r2SCAN gives Sc₃PdAl₃Si₂ (P6̄2m) a mean ε2 over 800–2500 nm (interband only, no Drude term) of 22. r²SCAN+rVV10 gives Rb₂K₅O₂I₃ (I4/mmm) a me* in the ab plane of 0.35 m0 and a conduction-band effective mass along c of 0.39 m0. r²SCAN+U gives SrMgNi(PO4)2 (P-1) an elastic constant C44 of 58.0 GPa, an elastic constant C55 of 51.0 GPa, an elastic constant C66 of 56.1 GPa, an elastic constant C14 of 10.6 GPa, an elastic constant C15 of 15.9 GPa and an elastic constant C16 of 7.0 GPa. r2SCAN gives Ta₂MnFe₅B₂ (P4/mbm) (remark: metallic, and in good metals electrons carry most of the heat) a ratio of bulk to shear moduli (K/G) of 1.49, a longitudinal speed of sound of 5.89 km s⁻¹, a transverse sound velocity of 3.51 km s⁻¹, an average elastic wave velocity vm of 3.88 km s⁻¹, a Debye temperature TD of 521 K and a minimum lattice contribution to the thermal conductivity of 1.5 W/m·K. r2SCAN gives uranyl metavanadate (Pnma) an electron effective mass for density of states calculations of 12 m0, a 300 K effective density of conduction-band states NC of 1e+21 cm^-3, an energy difference between the first and second conduction bands of 0.00 eV, a hole effective mass of 7.6 m0, a hole density-of-states effective mass of 9.5 m0 and a Nv at room temperature of 7.4e+20 cm^-3. r²SCAN+rVV10 gives C12H8Ag2FeN8 (C2/c) an effective hole mass along a direction tilted 9° from the c axis of 3.8 m0 and a hole effective mass at 9° from the normal to the bc plane of 13 m0. r2SCAN gives La₂MgMnC (P4/mmm) a net spin moment of 0.00 μB per atom. r²SCAN+rVV10 predicts that Sr₂Sn₃Bi₃ (P6̄2m) has a plasma frequency of 2.59 eV, a Fermi-surface rms average of vF of 4.53 ×10⁵ m/s, a figure of merit ρ0λ of 35.8 ×10⁻¹⁶ Ω m², an ωp,min of 1.98 eV, a maximum Drude plasma frequency of 3.51 eV and a ρλ along the most favorable axis of 21.1 ×10⁻¹⁶ Ω m². r2SCAN gives PtAuZn4 (C2/m) a bare conduction-electron plasma energy Ep of 7.60 eV, a smallest principal Drude plasma energy ħω_p of 6.27 eV, a position of the lowest plasmon resonance of 10.85 eV, a plasmonic quality factor −ε1/ε2 at 633 nm of 1.1, an αs (opaque sample) of 22 % and a light transmittance τv of a 10 nm layer of 28 %. r²SCAN+U+rVV10 gives NiPdF₂ (R3̄m) a Bader partial charge averaged over Ni sites of 1.44 e, a Bader partial charge averaged over Pd sites of 0.05 e and a Bader partial charge averaged over F sites of -0.74 e. r²SCAN+rVV10 predicts that C₄H₄N₄O₂Zn (P2₁/c) has a pressure coefficient of the band gap dE_g/dP of -189 meV/GPa, a computed bandgap volume deformation potential αV of 3.22 eV, a computed hydrostatic deformation potential of the lowest direct gap (dE/d ln V) of 3.22 eV and a B of 17.1 GPa. r2SCAN predicts that Cd3(AsO4)2 (P21/c) has a me* (18° from [001]) of 0.31 m0, an electron effective mass along [010] of 0.32 m0 and an electron eff. mass (18° off the (100) normal) of 0.34 m0.